DFT results

Formula	Space group	Theory	Remark	Calculated bandgap [eV]
HfTiRu2	P4/mmm	DFT (r2SCAN)	-	0.00
KAlP2O7	P21/c	DFT (r2SCAN)	-	6.19
FeMo2Te4	P1	hybrid DFT (HSE06)	-	0.00
HgSb2S4	C2/m	hybrid DFT (HSE06)	-	1.79
Mg4Se3S	Pm-3m	hybrid DFT (HSE06)	-	2.80
SrLaO2At	P21/m	hybrid DFT (HSE06)	-	4.07
Zr3Ni5	Cmcm	DFT (r2SCAN)	-	0.00
Ba2NiPoO6	C2/m	r2SCAN+U	-	1.30
K4SmHo3Se8	R-3m	hybrid DFT (HSE06)	4f levels left out	2.68
Ca2MoO4F	C2/m	hybrid DFT (HSE06)	-	2.75
LiTlTc2O8	C2/m	DFT (r2SCAN)	-	3.03
AcGeMoO6	P312	r2SCAN+U	-	1.66
Ru2Br5Cl	Amm2	hybrid DFT (HSE06)	-	0.90
CsUH2Cl8	P-1	hybrid DFT (HSE06)	-	3.76
Cs2VSe3	Cmcm	r2SCAN+rVV10	-	0.92
K3Gd(C2O4)3·3H2O	P-1	hybrid DFT (HSE06)	-	4.91
Ba5SrIn6	Immm	DFT (r2SCAN)	-	0.00
BaPbNiF6	P3	hybrid DFT (HSE06)	-	6.07
Rb4RhSbBr12	P4/mmm	hybrid DFT (HSE06)	-	0.38
K3CuNi2F9	C2/m	hybrid DFT (HSE06)	-	4.31
Mg3Au4Al7	C2/m	DFT (r2SCAN)	-	0.00
C11H13NO	P21	hybrid DFT (HSE06)	-	4.70
KNaZnTe2	C2/c	hybrid DFT (HSE06)	-	2.67
antiperovskite Pr3AlC	Pm-3m	DFT (r2SCAN)	4f levels left out	0.00
Ba2SiP3	Cmce	hybrid DFT (HSE06)	-	0.00
ZrTeO5	C2/c	hybrid DFT (HSE06)	-	3.67
YNiPdSn	F-43m	DFT (r2SCAN)	-	0.00
NaCa2AtO6	P21/c	hybrid DFT (HSE06)	-	3.14
Fe2HfSnO6	P1	r2SCAN+U	-	2.05
C24H18N4	P-1	hybrid DFT (HSE06)	-	3.20
Sc4GeSeS2	P2/m	hybrid DFT (HSE06)	-	0.00
Cu2O(PO4)	Pnnm	hybrid DFT (HSE06)	-	1.57